Computed values

Q: What does harmonic transition-state theory on optB88-vdW//rev-vdW-DF2 give for N₂H₄(ads) → NH₂NH(ads) + H(ads) on the Ru(0001) surface (remark: the same calculation in rev-vdW-DF2 missed its lab check on barriers)?
A: The log10 of the forward rate constant in s⁻¹ (200 °C) is 5.9, the log10 of the forward rate constant in s⁻¹ (300 °C) is 7.2, the log10 of the forward rate constant in s⁻¹ (400 °C) is 8.2, the log10 of the backward rate constant in s⁻¹ (300 °C, per site at unit coverages) is 0.7 and the log10 of the reaction probability per collision from the gas (300 °C) is 0.0.

Task: estimate the harmonic transition-state theory on r2SCAN+rVV10//rev-vdW-DF2 result for SiH₂F₂(ads) → SiH₂F(ads) + F(ads) on the Mo(110) surface (remark: the same calculation in rev-vdW-DF2 missed its lab check on barriers; it probably has a faster way to split).
Answer: log10 of the forward rate constant in s⁻¹ (200 °C) 7.1, log10 of the forward rate constant in s⁻¹ (300 °C) 8.1, log10 of the forward rate constant in s⁻¹ (400 °C) 8.8, log10 of the backward rate constant in s⁻¹ (300 °C, per site at unit coverages) 6.8 and log10 of the reaction probability per collision from the gas (300 °C) 0.0